{"compound": "tetragonal CaIn₂Si₂", "space_group": "P4mm", "system": "+2% biaxial strain parallel to (001), zero out-of-plane strain", "method": "r²SCAN", "near-Fermi-level density of states (DOS, window half-width ≈ 0.2 eV) [states/eV per atom]": 0.179, "strain energy per atom [meV per atom]": 7.546, "⟨σ∥⟩ (tension positive) [GPa]": 2.076}
{"compound": "tetragonal SnPbGe₂", "space_group": "P-4m2", "system": "(110) plane strained biaxially by -1%", "method": "GGA-PBEsol", "remark": "doubtful", "near-Fermi-level density of states (DOS, window half-width ≈ 0.2 eV) [states/eV per atom]": 0.103}
{"compound": "cubic Ti₃Ag", "space_group": "Pm-3m", "method": "SCAN", "near-Fermi-level density of states (DOS, window half-width ≈ 0.2 eV) [states/eV per atom]": 1.603}
{"compound": "tetragonal LaCd₄", "space_group": "I4/mmm", "method": "GGA-PBEsol", "near-Fermi-level density of states (DOS, window half-width ≈ 0.2 eV) [states/eV per atom]": 0.739}
{"compound": "tetragonal Co₃Ni₄Cu", "space_group": "P4mm", "system": "+1% [100] uniaxial strain", "method": "GGA-PBE", "near-Fermi-level density of states (DOS, window half-width ≈ 0.2 eV) [states/eV per atom]": 1.231, "spin polarization near the Fermi level [%]": -72.72, "largest local spin magnetic moment μ_spin [μ_B]": 1.737, "strain energy per atom [meV per atom]": 0.795, "σ_uniaxial (tensile > 0) [GPa]": 2.317}
{"compound": "orthorhombic CaCuO₂", "space_group": "Cmcm", "system": "constrained to the SrCuO₂ lattice", "method": "LDA", "near-Fermi-level density of states (DOS, window half-width ≈ 0.2 eV) [states/eV per atom]": 0.177}
{"compound": "tetragonal TaTiN₂", "space_group": "P4/mmm", "system": "(001) plane strained biaxially by +2.4%", "method": "LDA", "near-Fermi-level density of states (DOS, window half-width ≈ 0.2 eV) [states/eV per atom]": 0.437, "average electron speed at the Fermi level [10⁵ m/s]": 8.387, "⟨σ∥⟩ (tension positive) [GPa]": 17.89}
{"compound": "hexagonal Be₅Sc", "space_group": "P6/mmm", "system": "(0001) plane strained biaxially by -1.5%", "method": "GGA-PBE", "near-Fermi-level density of states (DOS, window half-width ≈ 0.2 eV) [states/eV per atom]": 0.285}
{"compound": "bcc rubidium", "method": "GGA-PBE", "near-Fermi-level density of states (DOS, window half-width ≈ 0.2 eV) [states/eV per atom]": 0.899, "average electron speed at the Fermi level [10⁵ m/s]": 7.391, "energy per atom referenced to the I41/amd structure [meV per atom]": -57.17}
{"compound": "FeMnCoNi", "space_group": "Pmmm", "method": "PW91", "near-Fermi-level density of states (DOS, window half-width ≈ 0.2 eV) [states/eV per atom]": 0.956, "average electron speed at the Fermi level [10⁵ m/s]": 2.433, "spin polarization near the Fermi level [%]": -60.53, "largest local spin magnetic moment μ_spin [μ_B]": 3.250}
{"compound": "VTaC2", "space_group": "R-3m", "method": "GGA-PBEsol", "near-Fermi-level density of states (DOS, window half-width ≈ 0.2 eV) [states/eV per atom]": 0.419, "average electron speed at the Fermi level [10⁵ m/s]": 4.812}
{"compound": "rock-salt HfN", "space_group": "Fm-3m", "method": "WC", "near-Fermi-level density of states (DOS, window half-width ≈ 0.2 eV) [states/eV per atom]": 0.298}
{"compound": "Cr₂AlB₂ MAB phase", "method": "LDA (VWN)", "near-Fermi-level density of states (DOS, window half-width ≈ 0.2 eV) [states/eV per atom]": 0.502}
{"compound": "rhombohedral Ni₃FeSi₄", "space_group": "R3", "method": "r²SCAN", "near-Fermi-level density of states (DOS, window half-width ≈ 0.2 eV) [states/eV per atom]": 0.359}
{"compound": "rocksalt aluminum phosphide", "space_group": "Fm-3m", "method": "r²SCAN", "near-Fermi-level density of states (DOS, window half-width ≈ 0.2 eV) [states/eV per atom]": 0.281, "average electron speed at the Fermi level [10⁵ m/s]": 6.437, "energy difference ΔE with respect to the zincblende phase [meV per atom]": 372.6}
{"compound": "rhombohedral ScPb₃B₃", "space_group": "R3m", "method": "TPSS", "near-Fermi-level density of states (DOS, window half-width ≈ 0.2 eV) [states/eV per atom]": 0.604}
{"compound": "In2PCl", "space_group": "R-3m", "method": "GGA-PBE", "near-Fermi-level density of states (DOS, window half-width ≈ 0.2 eV) [states/eV per atom]": 0.376}
{"compound": "orthorhombic AgIn", "space_group": "Cmmm", "method": "r²SCAN", "near-Fermi-level density of states (DOS, window half-width ≈ 0.2 eV) [states/eV per atom]": 0.262, "average electron speed at the Fermi level [10⁵ m/s]": 12.81}
{"compound": "ReMoS2Se2", "space_group": "P-6m2", "method": "r²SCAN", "near-Fermi-level density of states (DOS, window half-width ≈ 0.2 eV) [states/eV per atom]": 0.332, "spin polarization near the Fermi level [%]": 60.62, "largest local spin magnetic moment μ_spin [μ_B]": 0.698}
{"compound": "hexagonal tin carbide (SnC)", "space_group": "P6₃/mmc", "method": "PBE+D3(BJ)", "near-Fermi-level density of states (DOS, window half-width ≈ 0.2 eV) [states/eV per atom]": 0.018}
{"compound": "trigonal EuMg₂Bi₂", "space_group": "P-3m1", "system": "+2.4% biaxial strain parallel to (0001), zero out-of-plane strain", "method": "GGA-PBEsol", "near-Fermi-level density of states (DOS, window half-width ≈ 0.2 eV) [states/eV per atom]": 1.036, "spin polarization near the Fermi level [%]": 98.19, "largest local spin magnetic moment μ_spin [μ_B]": 6.642, "strain energy per atom [meV per atom]": 9.257, "⟨σ∥⟩ (tension positive) [GPa]": 2.096}
{"compound": "rhombohedral ordered FeSn₀.₂₅Si₀.₇₅", "space_group": "R3", "system": "+1% [0001] uniaxial strain", "method": "GGA-PBE", "near-Fermi-level density of states (DOS, window half-width ≈ 0.2 eV) [states/eV per atom]": 0.832, "spin polarization near the Fermi level [%]": -74.52, "largest local spin magnetic moment μ_spin [μ_B]": 1.531, "strain energy per atom [meV per atom]": 0.853, "σ_uniaxial (tensile > 0) [GPa]": 2.337}
{"compound": "tetragonal RuAg", "space_group": "P4/mmm", "method": "revPBE", "near-Fermi-level density of states (DOS, window half-width ≈ 0.2 eV) [states/eV per atom]": 1.504, "average electron speed at the Fermi level [10⁵ m/s]": 3.449}
{"compound": "SbVSe4", "space_group": "P-6m2", "system": "+1% uniaxial strain along [11-20]", "method": "LDA", "near-Fermi-level density of states (DOS, window half-width ≈ 0.2 eV) [states/eV per atom]": 0.518, "spin polarization near the Fermi level [%]": -30.17, "largest local spin magnetic moment μ_spin [μ_B]": 0.983}